FeP2O7 (P21, #4); r2SCAN+U; dE_g/dP: -8.9 meV/GPa; computed band gap volume deformation potential: 0.50 eV; computed direct-gap volume deformation potential aV: 2.28 eV; logarithmic derivative of the magnetic moment with respect to volume: 0.21; bulk modulus B: 56.0 GPa